Calculated properties

With AMSET without the carriers' screening of phonons (r²SCAN's bands fitted to HSE06's, with spin-orbit coupling), we obtain for CaCdZnSb2 in P3m1 (temperature: 300, bands: hse06, carriers: electrons, doping: 19) a Seebeck coefficient with 10¹⁹ electrons per cm³ at 300 K by AMSET of -180 μV/K, a peak power factor with electrons at 300 K by AMSET of 12.8 μW/(cm K²), a peak power factor with electrons at 300 K by AMSET along the best axis of 18.3 μW/(cm K²), a ratio of the best axis's peak power factor with electrons at 300 K by AMSET to the worst axis's at that doping of 12.2 and a peak figure of merit with electrons at 300 K for an assumed lattice of 0.28.

With AMSET without the carriers' screening of phonons (r²SCAN's bands fitted to HSE06's, with spin-orbit coupling), we obtain for Te4S in P3221 (temperature: 300, bands: hse06, carriers: electrons, doping: 19) a Seebeck coefficient with 10¹⁹ electrons per cm³ at 300 K by AMSET of -244 μV/K, a peak power factor with electrons at 300 K by AMSET of 18.6 μW/(cm K²), a peak power factor with electrons at 300 K by AMSET along the best axis of 19.2 μW/(cm K²), a ratio of the best axis's peak power factor with electrons at 300 K by AMSET to the worst axis's at that doping of 1.1 and a peak figure of merit with electrons at 300 K for an assumed lattice of 0.42.

With AMSET (r²SCAN's bands fitted to HSE06's, with spin-orbit coupling), we obtain for hexagonal InGaO3 (temperature: 300, bands: hse06, carriers: electrons, doping: 19) a Seebeck coefficient with 10¹⁹ electrons per cm³ at 300 K by AMSET of -111 μV/K, a peak power factor with electrons at 300 K by AMSET of 3.7 μW/(cm K²), a peak power factor with electrons at 300 K by AMSET along the best axis of 3.7 μW/(cm K²), a ratio of the best axis's peak power factor with electrons at 300 K by AMSET to the worst axis's at that doping of 1.0 and a peak figure of merit with electrons at 300 K for an assumed lattice of 0.10.

With AMSET without the carriers' screening of phonons (r²SCAN's bands fitted to HSE06's, with spin-orbit coupling), we obtain for TlScSe2 in R-3m (temperature: 300, bands: hse06, carriers: electrons, doping: 19) a Seebeck coefficient with 10¹⁹ electrons per cm³ at 300 K by AMSET of -371 μV/K, a peak power factor with electrons at 300 K by AMSET of 10.1 μW/(cm K²), a peak power factor with electrons at 300 K by AMSET along the best axis of 11.2 μW/(cm K²), a ratio of the best axis's peak power factor with electrons at 300 K by AMSET to the worst axis's at that doping of 1.6 and a peak figure of merit with electrons at 300 K for an assumed lattice of 0.22.

Calculations on α-PbO2-type GeO2 in Pbcn (temperature: 300, bands: hse06, carriers: electrons, doping: 19) with AMSET (r²SCAN's bands fitted to HSE06's, with spin-orbit coupling) yield a Seebeck coefficient with 10¹⁹ electrons per cm³ at 300 K by AMSET of -109 μV/K, a peak power factor with electrons at 300 K by AMSET of 4.5 μW/(cm K²), a peak power factor with electrons at 300 K by AMSET along the best axis of 4.7 μW/(cm K²), a ratio of the best axis's peak power factor with electrons at 300 K by AMSET to the worst axis's at that doping of 1.1 and a peak figure of merit with electrons at 300 K for an assumed lattice of 0.13.

With AMSET without the carriers' screening of phonons (r²SCAN's bands fitted to HSE06's, with spin-orbit coupling), we obtain for NaSr2Zr2TaN6 in C2/m (temperature: 300, bands: hse06, carriers: electrons, doping: 19) a Seebeck coefficient with 10¹⁹ electrons per cm³ at 300 K by AMSET of -135 μV/K, a peak power factor with electrons at 300 K by AMSET of 2.9 μW/(cm K²), a peak power factor with electrons at 300 K by AMSET along the best axis of 5.9 μW/(cm K²), a ratio of the best axis's peak power factor with electrons at 300 K by AMSET to the worst axis's at that doping of 1.3 and a peak figure of merit with electrons at 300 K for an assumed lattice of 0.09.

With AMSET without the carriers' screening of phonons (r²SCAN's bands fitted to HSE06's, with spin-orbit coupling), we obtain for Te5S in C2 (temperature: 300, bands: hse06, carriers: electrons, doping: 19) a Seebeck coefficient with 10¹⁹ electrons per cm³ at 300 K by AMSET of -174 μV/K, a peak power factor with electrons at 300 K by AMSET of 15.3 μW/(cm K²), a peak power factor with electrons at 300 K by AMSET along the best axis of 17.7 μW/(cm K²), a ratio of the best axis's peak power factor with electrons at 300 K by AMSET to the worst axis's at that doping of 1.5 and a peak figure of merit with electrons at 300 K for an assumed lattice of 0.33.

With AMSET (r²SCAN's bands fitted to HSE06's, with spin-orbit coupling), we obtain for PbGaSbO6 in P42nm (temperature: 300, bands: hse06, carriers: electrons, doping: 19) a Seebeck coefficient with 10¹⁹ electrons per cm³ at 300 K by AMSET of -100 μV/K, a peak power factor with electrons at 300 K by AMSET of 3.8 μW/(cm K²), a peak power factor with electrons at 300 K by AMSET along the best axis of 4.3 μW/(cm K²), a ratio of the best axis's peak power factor with electrons at 300 K by AMSET to the worst axis's at that doping of 1.2 and a peak figure of merit with electrons at 300 K for an assumed lattice of 0.10.

Calculations on ordered Mg0.75Cd0.25Sb in P21 (temperature: 300, bands: hse06, carriers: electrons, doping: 19) with AMSET without the carriers' screening of phonons (r²SCAN's bands fitted to HSE06's, without spin-orbit coupling) yield a Seebeck coefficient with 10¹⁹ electrons per cm³ at 300 K by AMSET of -284 μV/K, a peak power factor with electrons at 300 K by AMSET of 37.2 μW/(cm K²), a peak power factor with electrons at 300 K by AMSET along the best axis of 48.1 μW/(cm K²), a ratio of the best axis's peak power factor with electrons at 300 K by AMSET to the worst axis's at that doping of 2.1 and a peak figure of merit with electrons at 300 K for an assumed lattice of 0.63.

Calculations on cubic aluminum antimonide (temperature: 300, bands: hse06, carriers: electrons, doping: 19) with AMSET (r²SCAN's bands fitted to HSE06's, with spin-orbit coupling) yield a Seebeck coefficient with 10¹⁹ electrons per cm³ at 300 K by AMSET of -327 μV/K, a peak power factor with electrons at 300 K by AMSET of 52.3 μW/(cm K²), a peak power factor with electrons at 300 K by AMSET along the best axis of 52.3 μW/(cm K²), a ratio of the best axis's peak power factor with electrons at 300 K by AMSET to the worst axis's at that doping of 1.0 and a peak figure of merit with electrons at 300 K for an assumed lattice of 0.98.

With AMSET without the carriers' screening of phonons (r²SCAN's bands fitted to HSE06's, with spin-orbit coupling), we obtain for TlAgCd2Te4 in Pmn21 (temperature: 300, bands: hse06, carriers: electrons, doping: 19) a Seebeck coefficient with 10¹⁹ electrons per cm³ at 300 K by AMSET of -60 μV/K, a peak power factor with electrons at 300 K by AMSET of 3.8 μW/(cm K²), a peak power factor with electrons at 300 K by AMSET along the best axis of 4.2 μW/(cm K²), a ratio of the best axis's peak power factor with electrons at 300 K by AMSET to the worst axis's at that doping of 1.2 and a peak figure of merit with electrons at 300 K for an assumed lattice of 0.11.

Calculations on Li3Hf2Zr2Ni4In3Pb in Cm (temperature: 300, bands: hse06, carriers: electrons, doping: 19) with AMSET without the carriers' screening of phonons (r²SCAN's bands fitted to HSE06's, with spin-orbit coupling) yield a Seebeck coefficient with 10¹⁹ electrons per cm³ at 300 K by AMSET of -382 μV/K, a peak power factor with electrons at 300 K by AMSET of 54.6 μW/(cm K²), a peak power factor with electrons at 300 K by AMSET along the best axis of 60.4 μW/(cm K²), a ratio of the best axis's peak power factor with electrons at 300 K by AMSET to the worst axis's at that doping of 1.3 and a peak figure of merit with electrons at 300 K for an assumed lattice of 0.93.

With AMSET without the carriers' screening of phonons (r²SCAN's bands fitted to HSE06's, with spin-orbit coupling), we obtain for ordered Mg0.75Zn0.25Sb in P21 (temperature: 300, bands: hse06, carriers: electrons, doping: 19) a Seebeck coefficient with 10¹⁹ electrons per cm³ at 300 K by AMSET of -270 μV/K, a peak power factor with electrons at 300 K by AMSET of 36.2 μW/(cm K²), a peak power factor with electrons at 300 K by AMSET along the best axis of 46.0 μW/(cm K²), a ratio of the best axis's peak power factor with electrons at 300 K by AMSET to the worst axis's at that doping of 2.3 and a peak figure of merit with electrons at 300 K for an assumed lattice of 0.62.

With AMSET without the carriers' screening of phonons (r²SCAN's bands fitted to HSE06's, with spin-orbit coupling), we obtain for antimony arsenide in Pnma (temperature: 300, bands: hse06, carriers: electrons, doping: 19) a Seebeck coefficient with 10¹⁹ electrons per cm³ at 300 K by AMSET of -201 μV/K.